DFT results

compound  symmetry  case  lab value  functional  remark  result
MoWNbS6  Cm  -  -  r2SCAN+SOC  doubtful: it includes the strain energy of another functional's geometry  formation energy -1.0 eV per atom
SeO2  Pmc2_1  +1.5% (100) biaxial strain, out-of-plane dimension fixed  unstrained SeO2 (P42/mbc): refractive index = 1.76 (at 589 nm)  rev-vdW-DF2  doubtful: it relaxed to a cell whose proportions differ from the given one's by over 8%  onset of strong absorption (10 per μm) 3.812 eV; reflectance at 589 nm 16.18 %; refractive index at 589 nm 2.346; extinction coefficient at 589 nm 0.000; refractive index at 193 nm 1.722; extinction coefficient at 193 nm 1.555